Q: What does r2SCAN give for Al at the Σ17 (530)/[001] STGB of body-centered cubic Mo (optimal segregation site, A = 0.87 nm² per solute atom)?
A: The shortest Al-Mo distance from the solute is 2.70 Å, the Bader charge of the Al solute is 0.93 e and the Voronoi volume of the Al solute is 16.6 Å³.

Q: What does r2SCAN give for interfacial Al at coincident Mo(110)/3C-SiC(111) (Si-terminated) (lowest-energy site, one solute atom per 0.84 nm², 6:5 surface unit cell match, twist angle 19.5°, SiC strain 2.3% and 0.2%) (remark: an idealized interface, with no sites tried inside the SiC)?
A: The shortest Al-Mo distance from the solute is 2.70 Å, the Bader charge of the Al solute is 1.06 e, the Hirshfeld magnetic moment of the Al solute is 0.00 μB and the Voronoi volume of the Al solute is 16.0 Å³.